Calculated properties

We ran LDA on Ti2GaGe (P4/mmm) and found that its net spin moment is 0.00 Bohr magnetons per atom.
When Zn(NH₂)F (No. 24) is calculated with r2SCAN+rVV10, the net spin moment is 0.00 Bohr magnetons per atom.
When Ti2Ge3Si (Pmma) is calculated with r²SCAN, the net spin moment is 0.00 Bohr magnetons per atom.
When GdMnSc30Te16S32 (Pmm2) is calculated with r2SCAN+rVV10 (remark: the magnetic order is undecided), the net spin moment is 0.14 Bohr magnetons per atom.
We ran r2SCAN+U on Ba₂Sr₂Ni₈V₇MoO₃₂ (No. 1) and found that its net spin moment is 0.00 Bohr magnetons per atom.
When Zr₂Co₅GeB₂ (No. 127) is calculated with r²SCAN, the net spin moment is 0.00 Bohr magnetons per atom.
When NiSn₄ (No. 141) is calculated with r²SCAN, the net spin moment is 0.00 Bohr magnetons per atom.
When CoZn (No. 123) is calculated with r²SCAN, the net spin moment is 0.00 Bohr magnetons per atom.
When LiNdSi (No. 129) is calculated with vdW-DF-cx (remark: 4f moments left out), the net spin moment is 0.00 Bohr magnetons per atom.
We ran r²SCAN on Pd₂Cu₃Hg₂ (No. 65) and found that its net spin moment is 0.00 Bohr magnetons per atom.
We ran HSE06 on Mg₂SiO₄ (No. 148) and found that its net spin moment is 0.00 Bohr magnetons per atom.
When Bi₂Zr₆O₁₅ (No. 2) is calculated with r²SCAN, the net spin moment is 0.00 Bohr magnetons per atom.
We ran r2SCAN+U on La₈Ni₃CoO₁₆ (No. 10) (remark: the magnetic order is undecided) and found that its net spin moment is 0.04 Bohr magnetons per atom.
When PbInCl₃ (No. 62) is calculated with r2SCAN+rVV10, the net spin moment is 0.00 Bohr magnetons per atom.
We ran r²SCAN on Sr₄ThO₂(O₂)₄ (No. 87) and found that its net spin moment is 0.00 Bohr magnetons per atom.
We ran r2SCAN+rVV10 on CaSc₄In₂S₈ (No. 12) and found that its net spin moment is 0.00 Bohr magnetons per atom.